First-principles data

formula; system; method; remark; result
initially bare SrO-terminated tetragonal SrTiO3(001) surface with 2 Br in place of each of 0.8 O per nm²; 1.21 nm² surface cell; HSE06//r²SCAN+rVV10; -; "E_HOMO of the slab's top half (vs. vacuum level) -6.25 eV; lowest unoccupied eigenvalue of the upper half of the slab, aligned to the vacuum level -2.94 eV"
TiO2 (anatase) (001) surface, clean before treatment, with O loss of 7.0 atoms/nm² compensated by 2 Cl per lost O; 1.28 nm² surface cell; r²SCAN+rVV10; "a rebuilt layer, which a real surface needn't reach; the starting surface has a lower form"; "E_HOMO of the slab's top half (vs. vacuum level) -8.42 eV; lowest unoccupied eigenvalue of the upper half of the slab, aligned to the vacuum level -6.19 eV"
hydroxylated MgO(111) surface (13.1 bridging OH per nm²) after substitution of 13.1 OH per nm² with F; 0.92 nm² surface cell; r²SCAN+rVV10; -; E_HOMO of the slab's top half (vs. vacuum level) -8.11 eV
AlN(0001), with three F for every four top Al atoms, after replacing 2.0 N per nm² by 3 F each; 1.00 nm² cell; HSE06//r²SCAN+rVV10; "a rebuilt layer, which a real surface needn't reach; the polar slab has an unscreened field"; "E_HOMO of the slab's top half (vs. vacuum level) -7.70 eV; lowest unoccupied eigenvalue of the upper half of the slab, aligned to the vacuum level -2.74 eV"
HF-adsorbed fluorinated m-HfO2(-111) (rearranged, with surface F, 3.1 HF/nm²); 1.31 nm² surface cell; HSE06//r²SCAN+rVV10; a rebuilt layer, which a real surface needn't reach; "E_HOMO of the slab's top half (vs. vacuum level) -10.01 eV; lowest unoccupied eigenvalue of the upper half of the slab, aligned to the vacuum level -3.19 eV"
a rearranged form of bare β-Si3N4(0001), after adsorbing 4.7 HF per nm²; 1.50 nm² cell; HSE06//r²SCAN+rVV10; a rebuilt layer, which a real surface needn't reach; "E_HOMO of the slab's top half (vs. vacuum level) -6.84 eV; lowest unoccupied eigenvalue of the upper half of the slab, aligned to the vacuum level -2.64 eV"
initially bare monoclinic WO3 (001) surface at a HCl coverage of 1.8 nm⁻²; 1.08 nm² surface cell; r²SCAN+rVV10; -; "E_HOMO of the slab's top half (vs. vacuum level) -7.75 eV; lowest unoccupied eigenvalue of the upper half of the slab, aligned to the vacuum level -6.37 eV"
α-quartz SiO2(0001) with 9.7 F per nm², after adsorbing 2.8 HF per nm²; 1.44 nm² cell; HSE06//r²SCAN+rVV10; a rebuilt layer, which a real surface needn't reach; "E_HOMO of the slab's top half (vs. vacuum level) -10.23 eV; lowest unoccupied eigenvalue of the upper half of the slab, aligned to the vacuum level -1.91 eV"
initially clean rutile GeO2(110) with 5.6 O atoms per nm² each replaced by 2 F atoms; 1.07 nm² surface cell; HSE06//r²SCAN+rVV10; sensitive to the slab's thickness; "E_HOMO of the slab's top half (vs. vacuum level) -10.74 eV; lowest unoccupied eigenvalue of the upper half of the slab, aligned to the vacuum level -6.22 eV"
initially bare hexagonal La2O3(0001) after adsorption of 7.5 HF per nm²; 1.20 nm² surface cell; r²SCAN+rVV10; a rebuilt layer, which a real surface needn't reach; "E_HOMO of the slab's top half (vs. vacuum level) -4.22 eV; lowest unoccupied eigenvalue of the upper half of the slab, aligned to the vacuum level -0.67 eV"
Si(100)(2×1)-Br (one Br atop each dimer atom) with 3.4 F per nm² substituted for Br; 1.18 nm² surface cell; HSE06//r²SCAN+rVV10; r2SCAN+rVV10 missed its lab check on level shifts; "E_HOMO of the slab's top half (vs. vacuum level) -6.60 eV; lowest unoccupied eigenvalue of the upper half of the slab, aligned to the vacuum level -4.90 eV"
Ge(110), with one H on each top Ge atom, after adsorbing 4.4 HF per nm²; 1.36 nm² cell; HSE06//r²SCAN+rVV10; "a rebuilt layer, which a real surface needn't reach; r2SCAN+rVV10 missed its lab check on level shifts"; "E_HOMO of the slab's top half (vs. vacuum level) -5.21 eV; lowest unoccupied eigenvalue of the upper half of the slab, aligned to the vacuum level -3.62 eV"